{"formula": "hafnium silicide (Hf₂Si)", "sg": "I4/mcm", "case": "substitutional tungsten on the hafnium site, 1 of 16 replaced", "xc": "optB88-vdW", "density of states within about 0.4 eV of the Fermi level [states/eV per atom]": 0.437}
{"formula": "Zr5TaN6", "sg": "Pm", "xc": "r²SCAN", "density of states within about 0.4 eV of the Fermi level [states/eV per atom]": 0.308}